[harmonic transition-state theory on rev-vdW-DF2] reaction Ir(EtCp)(chd)* → Ir(chd)* + (EtCp)* on Ir(211) precovered with 1.6 (EtCp) per nm², 1.82 nm² cell, chd: 1,3-cyclohexadiene (remark: this method missed its lab check on clean surfaces' barriers; the barrier may be far too high, as the path may not begin at the reactant's lowest pose; may be too fast, as any rise to the separated fragments isn't counted): log10 of the unblocked reaction probability per gas-surface encounter at 300 °C (no blocking by the layer) = 0.0
[harmonic transition-state theory on rev-vdW-DF2] SiH3N(CH3)2(ads) → SiH2N(CH3)2(ads) + H(ads) on TiSi2(111) (C54 phase, Si termination, F precoverage 13.2 nm⁻²), slab cell with a surface area of 1.36 nm² (remark: this method missed its lab check on clean surfaces' barriers; the layer has a lower arrangement that the search missed; the barrier may be too high, as the path starts above the reactants' lowest state; the surface itself rearranges; counts from the reactant's rearranged layer; the top may be too high, as its layer is in a higher form than the reactant's; the search may have missed a lower arrangement of the layer; may include a further rebuilding of the surface; the layer is metastable; any barrier to entering the layer is left out; may be too fast, as any rise to the separated fragments isn't counted): log10 of the unblocked reaction probability per gas-surface encounter at 300 °C (no blocking by the layer) = -1.5
[harmonic transition-state theory on r2SCAN+rVV10//rev-vdW-DF2] the reaction Rh(cod)(Cp)* → Rh(cyclo[CH2CH2CHCHCH2CHCHCH])(Cp)* + H* on Rh(211) precovered with 11.2 H per nm², 1.78 nm² cell, cod: 1,5-cyclooctadiene (remark: the same calculation in rev-vdW-DF2 missed its lab check on clean surfaces' barriers; the barrier may be too high, as the path starts above the reactants' lowest state; the slab's lower magnetic state isn't used; may be too fast, as any rise to the separated fragments isn't counted): log10 of the unblocked reaction probability per gas-surface encounter at 300 °C (no blocking by the layer) = 0.0
[harmonic transition-state theory on optB88-vdW//rev-vdW-DF2] reaction MoHCp(CO)3* → MoCp(CO)3* + H* on Mo(110) precovered with 9.1 NH per nm², slab cell with a surface area of 1.75 nm² (remark: the same calculation in rev-vdW-DF2 missed its lab check on clean surfaces' barriers; the layer has a lower arrangement that the search missed; no saddle was found on the path; may be too fast, as any rise to the separated fragments isn't counted): log10 of the unblocked reaction probability per gas-surface encounter at 300 °C (no blocking by the layer) = 0.0
[harmonic transition-state theory on RPBE//rev-vdW-DF2] reaction Ru(CH2CHCH2)2(cod)* → Ru(CH2CHCH2)(CH2CCH2)(cod)* + H* on Ru(0001) precovered with 7.5 NH per nm², 1.59 nm² cell, cod: 1,5-cyclooctadiene (remark: the layer has a lower arrangement that the search missed; any barrier to entering the layer is left out; may be too fast, as any rise to the separated fragments isn't counted): log10 of the unblocked reaction probability per gas-surface encounter at 300 °C (no blocking by the layer) = -22.2
[harmonic transition-state theory on optB88-vdW//rev-vdW-DF2] reaction H2* → 2 H* on Ni/Si-terminated NiSi(111) precovered with 1.9 (EtCp) per nm², slab cell with a surface area of 1.54 nm² (remark: the same calculation in rev-vdW-DF2 missed its lab check on clean surfaces' barriers; any barrier to entering the layer is left out): log10 of the unblocked reaction probability per gas-surface encounter at 300 °C (no blocking by the layer) = -3.7